compound	symmetry	system	theory	remark	result
wurtzite GaN	P63mc	Li on Ga's site next to interstitial H, net spin 1 μB at charge 0 and 0 μB at charge -1	r2SCAN	such values missed their lab check	1D effective phonon energy ħΩ, charge 0, 0/-1 CCD 28 meV; E$_{rel}$ (q = -1, from the q = 0 geometry) 0.23 eV; Huang–Rhys factor on the q = -1 potential energy surface, starting from the q = 0 structure 3.7; 1D effective phonon energy ħΩ, charge -1, 0/-1 CCD 39 meV; photoluminescence linewidth at 0 K for recombination of a conduction-band electron with the defect in charge state 0 0.31 eV
monoclinic HfO$_2$	-	sodium dopant on a hafnium site (NaHf), net spin 1 μB at charge -2 and 0 μB at charge -3	r2SCAN	one charge is never the lowest (negative U); such values missed their lab check	1D effective phonon energy ħΩ, charge -2, -2/-3 CCD 26 meV; E$_{rel}$ (q = -3, from the q = -2 geometry) 1.45 eV; Huang–Rhys factor on the q = -3 potential energy surface, starting from the q = -2 structure 43; 1D effective phonon energy ħΩ, charge -3, -2/-3 CCD 30 meV; photoluminescence linewidth at 0 K for recombination of a conduction-band electron with the defect in charge state -2 0.60 eV
hexagonal La$_2$O$_3$	P$\bar{3}$m1	lanthanum monovacancy (VLa), net spin 1 μB at charge -2 and 0 μB at charge -3	r2SCAN	one charge is never the lowest (negative U); such values missed their lab check	1D effective phonon energy ħΩ, charge -2, -2/-3 CCD 19 meV; E$_{rel}$ (q = -3, from the q = -2 geometry) 1.22 eV; Huang–Rhys factor on the q = -3 potential energy surface, starting from the q = -2 structure 42; 1D effective phonon energy ħΩ, charge -3, -2/-3 CCD 24 meV; photoluminescence linewidth at 0 K for recombination of a conduction-band electron with the defect in charge state -2 0.53 eV
Ge-I	-	substitutional silicon impurity neighboring a substitutional nitrogen impurity (SiGe–NGe), net spin 1 μB at charge 0 and 0 μB at charge -1	r2SCAN	such values missed their lab check	1D effective phonon energy ħΩ, charge 0, 0/-1 CCD 14 meV; E$_{rel}$ (q = -1, from the q = 0 geometry) 0.22 eV; Huang–Rhys factor on the q = -1 potential energy surface, starting from the q = 0 structure 16; 1D effective phonon energy ħΩ, charge -1, 0/-1 CCD 14 meV